When PbReSe4 (P3m1) (at 1.5 GPa) is calculated with rev-vdW-DF2, the net moment is 0.1 μB per atom. When orthorhombic InCr$_{2}$Fe$_{3}$O$_{9}$ (Cmcm) is calculated with r2SCAN meta-GGA, the net moment is 0.1 μB per atom. We ran PBE+U on orthorhombic GdCoSn (Pnma) and found that its net moment is 2.4 μB per atom. When CaNiSi$_{2}$O$_{6}$ clinopyroxene (uniaxial [001] strain of +1%) is calculated with PBE+U, the net moment is 0.2 μB per atom. We ran DFT-LDA on Sc2MnAlO6 (P4/mmm) (remark: doubtful) and found that its net moment is 0.2 μB per atom. When Ni (Fm-3m) is measured, the saturation moment per atom is 0.6 μB (bulk). When Ni (P63/mmc) is calculated with DFT (PBEsol), the net moment is 0.6 μB per atom. When rhombohedral CaMnC$_{2}$O$_{6}$ (R$\bar{3}$) (in the CaMgC$_{2}$O$_{6}$ lattice) is calculated with DFT (PBEsol), the net moment is 0.5 μB per atom. We ran HSE06 hybrid DFT on orthorhombic W$_{2}$TiVO$_{8}$ (Immm) (+2.4% biaxial (001) strain at constant perpendicular cell length) (remark: not the ground state) and found that its net moment is 0.2 μB per atom. We ran LDA (VWN) on orthorhombic FePtNi$_{6}$ (Pmm2) ((001) biaxial strain, ε = -1.5%) and found that its net moment is 0.9 μB per atom. When MnZnCo4S8 (F-43m) is calculated with DFT (PBE), the net moment is 0.4 μB per atom. We ran DFT (PBEsol) on orthorhombic MnFe$_{3}$Pt$_{2}$Ni$_{2}$ (Pmmm) and found that its net moment is 1.7 μB per atom. We ran DFT (PBE) on monoclinic V$_{2}$TaCrC$_{4}$ (C2/m) (in the V$_{2}$TaMoC$_{4}$ lattice) and found that its net moment is 0.2 μB per atom. We ran r2SCAN meta-GGA on Na4HgCrO5 (Cmcm) and found that its net moment is 0.2 μB per atom. When alpha-MnTe (P63/mmc) (-1.5% uniaxial strain along [0001]) is calculated with PW91, the net moment is 0.0 μB per atom. When tetragonal Fe$_{2}$IrNi$_{5}$ (I4/mmm) (under 16 GPa) is calculated with DFT (PBE), the net moment is 1.2 μB per atom. We ran DFT (PBE) on orthorhombic Ta$_{3}$Fe$_{2}$Rh (Cmmm) and found that its net moment is 0.5 μB per atom. When CrMnB8 (C2/m) is calculated with r2SCAN+rVV10, the net moment is 0.1 μB per atom. We ran LDA+U on orthorhombic CdZnMn$_{4}$O$_{8}$ (F222) ((001) biaxial strain, ε = +1.5%) and found that its net moment is 0.0 μB per atom. When hexagonal CuCo$_{2}$ (P$\bar{6}$m2) (in the RhCo$_{2}$ lattice) is calculated with DFT (PBE), the net moment is 1.1 μB per atom. When Co (Fm-3m) is measured, the saturation moment per atom is 1.7 μB (close-packed cubic). When fcc Co is calculated with WC, the net moment is 1.7 μB per atom. When tetragonal EuFe$_{4}$P$_{2}$ (P4$_{2}$/mnm) is calculated with PBE+U, the net moment is 0.2 μB per atom. Measurements on YCo5 (P6/mmm) find a saturation moment per atom of 1.32 μB (0 K). We ran SCAN on YCo5 (P6/mmm) and found that its net moment is 1.3 μB per atom. We ran PW91 on a nanosheet of FeOCl and found that its net moment is 1.3 μB per atom. When cubic MnZn (Pm$\bar{3}$m) ((110) biaxial strain, ε = +2%) is calculated with DFT (PBEsol), the net moment is 1.4 μB per atom. We ran r2SCAN meta-GGA on L21 Ru$_{2}$MnSn (remark: not the ground state) and found that its net moment is 0.8 μB per atom. We ran DFT (PBEsol) on orthorhombic MnCu$_{3}$ (Cmmm) (+1.5% axial strain along [010] at fixed cross-section) (remark: not the ground state) and found that its net moment is 0.9 μB per atom. When orthorhombic FeSe (Cmme) ((001) biaxial strain, ε = +1.5%) is calculated with r2SCAN meta-GGA, the net moment is 0.0 μB per atom. When Fe2RhCo (P4/mmm) (+3.38% shear strain between [100] and [001]) is calculated with r2SCAN meta-GGA, the net moment is 2.3 μB per atom. We ran DFT (PBE) on rhombohedral RhCo (R$\bar{3}$m) and found that its net moment is 1.2 μB per atom. When tetragonal RbCrF$_{4}$ (P4/mbm) is calculated with PBE+U, the net moment is 0.0 μB per atom. When Heusler MnRu2Si (Fm-3m) (+1.5% biaxial strain in the (001) plane) is calculated with DFT (PBE), the net moment is 0.8 μB per atom. When orthorhombic CoPdNi$_{2}$ (Pmm2) ((010) biaxial strain, ε = +2.4%) is calculated with DFT (PBE), the net moment is 0.9 μB per atom.